| formula | symmetry | case | functional | remark | result |
|---|---|---|---|---|---|
| gas-phase dissociation SiMe(NCO) → SiMe + NCO | - | - | CCSD(T)//ωB97X-D3(BJ) | not checked against measurements | bond dissociation energy at 0 K 4.82 eV |
| elementary step CH3CH(CH3)NC(CH3)NC(CH3)CH3* → CH3CH(CH3)NC(CH3)NC(CH2)CH3* + H* on the Ni-terminated (100) surface of δ-Ni2Si (axes b < a < c) | - | - | rev-vdW-DF2 | - | C-H distance in the transition state (breaking bond) 1.58 Å; magnitude of the transition state's imaginary frequency (rigid slab) 818 cm-1; net Bader charge on the adsorbate in the transition state -0.79 e; zero-point correction to the forward barrier -0.13 eV |
| ScCl2⁻ + I dissociation channel of electron attachment to an isolated ScCl2I molecule | - | - | B2GP-PLYP-D3(BJ)//ωB97X-D3(BJ) | not checked against measurements | thermochemical threshold energy at 0 K 2.28 eV |
| low-density non-crystalline InGaZnO4 (mass density 5.53 g/cm³) | - | O atom (bonded to 1 In, 1 Ga and 1 Zn; 3.22 Å from the defect) at an O vacancy holding one H (charge -1; as H on metal; the missing O was bonded to 1 In, 1 Ga and 1 Zn; nearest metals Zn at 1.8 Å, In at 2.4 Å, Ga at 2.8 Å, In at 2.9 Å and Zn at 3.0 Å) | HSE06 on r²SCAN geometries | such values missed their lab check; a learned potential made the glass; metals trap two of the electrons, and in HSE06 such forms are almost never as stable as charge +1; includes a lasting rearrangement of the glass | quadrupole coupling C_Q of ¹⁷O 6.23 MHz |
| P21/c Hf0.25Zr0.75O2 with 6.25% of the cations replaced by Sc, charge-balanced by O vacancies at 1.56% site concentration | - | zero stress, one Zr23Hf7Sc2O63 special quasirandom structure (SQS) | r²SCAN+rVV10 | - | mean Born effective charge of Sc 3.91 e; mean Born effective charge of Zr 5.24 e; mean Born effective charge of Hf 5.19 e; mean Born effective charge of O -2.62 e |
| siloxane-bridged (0001) surface of α-quartz SiO2, initially bare, after substitution of 2 Cl for each of 7.0 O atoms per nm² | - | simulation cell with a 1.44 nm² cross-section parallel to the surface | RPBE//r²SCAN+rVV10 | a rebuilt layer, which a real surface needn't reach | shift of the vacuum level from the unmodified surface (against the potential deep in the slab) 0.24 eV |
| the reaction Mo(NH2)F6* → MoF6* + NH2* on Mo/N-terminated β-Mo2N(001) | - | - | rev-vdW-DF2 | this method missed its lab check; the barrier may be too low, as DFT didn't follow the whole path | activation barrier from the adsorbed reactant 0.40 eV |
| a bilayer of α-In2Se3 (fourfold side up) on α-In2Se3 (fourfold side down) in AbBcA BaCcB stacking | - | at -4% biaxial strain, sites lettered from the bottom, anions in capitals | HSE06-D3(BJ) on r²SCAN+rVV10 geometries | not checked against measurements; a layer's own planes slip at some shifts, so it may keep its form only by symmetry | electrostatic potential step (vacuum above minus below) 11.4 mV |
| LuSi | Cmcm, no. 63 | point defect V_Si | PBEsol + dilute-defect thermodynamics with r²SCAN vibrations | the same calculation in r2SCAN missed its lab check on diffusion in compounds | log10 of the equilibrium concentration per lattice site at 400 °C (stoichiometric crystal) -16.2; log10 of the equilibrium concentration per lattice site at 400 °C (0.2 at.% excess Lu) -2.4; log10 of the equilibrium concentration per lattice site at 400 °C (0.2 at.% excess Si) -23.6 |
| Pnma Rh2Si(010) under a thin melt-quenched Al2O3 layer | - | layer of 50 atoms per nm², mean of 2 samples, 80 Å² surface cell | r²SCAN + Boltzmann transport | this method missed its lab check on pure metals; a learned potential made the layer; a wider cell would probably scatter more | diffuseness 1 - p of electron scattering (share of drift momentum lost, 0 if specular) 0.671; added resistivity times thickness per surface of a thick film (averaged over current directions) 15.78 μΩ cm nm; added resistivity times thickness per surface of a thick film (current along [100]) 20.84 μΩ cm nm; added resistivity times thickness per surface of a thick film (current along [001]) 10.71 μΩ cm nm |
| Ta(NH3)F5_ad on N-term. ε-TaN(10-11) | - | - | r²SCAN+rVV10//rev-vdW-DF2 | the same calculation in rev-vdW-DF2 missed its lab check; some starts fell apart, so it may be short-lived | formation energy (against Ta(s), HF(g), NH3(g) and H2(g)) -10.85 eV |
| Mo Σ7 (321)[-111] symmetric tilt GB (bcc) containing N | - | one solute per 0.93 nm² of boundary area | RPBE | the same calculation in r2SCAN missed its lab check | segregation energy from an interstitial site in bulk Mo (negative if bound) (most stable site) -1.60 eV |
| lone gold adatom on Au(100) | - | - | r²SCAN+rVV10 | this method missed its lab check on metal adatoms | adsorption energy from the free atom (negative if bound) -3.439 eV |
| aqueous cleavage of the Si-O bond of Si(OSiH3)2(SiH3)-OSiH3 (a cluster model of silicon's native oxide) by water (helped by H3PO4) | - | explicit solvation by 3 further H2O, 1 mol dm⁻³ etchant, associative mechanism as an alternative to the lowest route found | LC-ωPBE-D3(BJ)/SMD//B3LYP-D4 | this method missed its lab check | Gibbs energy barrier at 25 °C (largest rise from the reactants or any minimum reached first) 94.1 kJ/mol |
| the coincidence interface of NiAl(110) with Ru(0001) | - | matched at 8:15 surface cells, rotated by 30°, Ru strained by -0.2% and -2.2% | DFT (PBEsol) | the same calculation in r2SCAN missed its lab check; an idealized interface | work of adhesion 3.94 J/m² |
| W substitution for Si at the (113) TB of C54 TiSi2 | - | 1 solute atom per 0.72 nm², axes chosen with a < b < c | DFT (PBEsol) | not checked against measurements; the fracture surfaces are metastable | Rice-Wang change in the work of separation per solute atom (negative if embrittling) (solute left where the cleavage finds it) 1.25 eV |
| bare buckled-dimer Si(100)-p(2×2) surface | - | gain peak (mostly the umbrella of CH3 bonded to N) in the infrared difference spectrum (after less before, reacting groups only, field normal to the surface, 20 cm-1 line width) of the step SiMe3(NMe2) → SiMe3* + NMe2*, cell covering 1.2 square nanometres | r²SCAN+rVV10 | not checked against measurements; this method's intensities are noisy on Si and Ge, and weak ones by twofold or more; the product may have lower forms | infrared intensity gained (per cell, as that of one line of the same height) 5.7 km/mol |
| anatase cell of 12 TiO2 units with 4 Mg and 8 Ta occupying Ti positions | - | lowest-energy configuration found, relaxed to zero stress, space group P-1, parent anatase axes with a ≤ b, single domain at 0 K and constant strain | DFT (PBEsol) | the same calculation in r2SCAN+rVV10 missed its lab check | permittivity between fields of ±1 MV/cm (along b) 24.5; polarization induced by 1 MV/cm (along b) 2.08 μC/cm²; energy density stored at 1 MV/cm (along b) 1.04 J/cm³ |
| glassy HfF4 | - | reaction Hf* + 4 F* + Zn(C2H5)2(g) → Hf vacancy + HfF3(C2H5)(g) + ZnF(C2H5)(g) at a top Hf atom (originally bonded to 6 F), simulation cell with a 1.39 nm² cross-section parallel to the surface | ωB97M-V//r²SCAN+rVV10 | r2SCAN+rVV10 missed its lab check on which materials etch; one site of one small amorphous model | overall reaction energy per atom removed 4.09 eV |
| amorphous In-Ga-Zn oxide (In:Ga:Zn = 3:1:1) | - | O atom (bonded to 4 In; 3.12 Å from the defect) at interstitial H (charge -1; as a hydroxyl; nearest metals In at 2.5 Å, Zn at 2.7 Å, In at 2.7 Å, In at 2.8 Å and Zn at 3.1 Å) | DFT (r2SCAN) | such values missed their lab check; a learned potential made the glass; it may ionize in a larger cell; metals trap two of the electrons, and in HSE06 such forms are almost never as stable as charge +1 | quadrupole coupling C_Q of ¹⁷O 3.14 MHz; field-gradient asymmetry η 0.17 |
| clean (110) facet of W | - | reaction Zr(NMe2)4 → Zr(NMe2)3* + NMe2* (Zr(NMe2)4 = tetrakis(dimethylamido)zirconium) at a full inhibitor layer of (dimethylamino)trimethylsilane (bound by SiMe3(NMe2) → SiC5H14N* + ½ H2; 2.0 per nm²), cell footprint 1.48 nm² | r²SCAN+rVV10 | other bonds change too; the inhibitors move aside, over an unknown barrier | Bader charge of the reacting W atom at the transition state 0.46 e; Bader charge of the reacting Zr atom at the transition state 2.27 e; Bader charge of the reacting N atom at the transition state -1.23 e |
| the reaction Ti(NH2)CpCl3* → TiCp(NH)Cl3* + H* on N/Ti-terminated TiN(100) | - | - | r²SCAN+rVV10//rev-vdW-DF2 | this method puts whole depositions too far uphill | reaction energy (each species adsorbed separately) 0.78 eV |
| freestanding Hf0.5Zr0.5O2 membrane with (101) faces and 8 cation layers, derived from the polar oIII polymorph (Pca2_1) | - | polar axis: c, ordering: alternate Hf and Zr planes, adsorbate loading per face: 2 H2O per 37 Å² | PBEsol on r²SCAN+rVV10 geometries | not checked against measurements; includes the effect of the field from its faces' net charge; it may have no barrier to the lower form; only metastable | excess energy per surface area (mean of both faces, relative to the crystal and free H2O at 0 K) 0.424 J/m²; energy relative to the bulk monoclinic (P21/c) phase and free H2O at 0 K 177.0 meV per cation |
| gas-phase dissociative ionization e⁻ + Me2SO2 → CH3SO2CH2⁺ (rearranged) + H + 2 e⁻ | - | parent molecule: dimethyl sulfone | ωB97M-V//ωB97X-D3(BJ) | not checked against measurements | thermochemical threshold energy at 0 K 11.92 eV |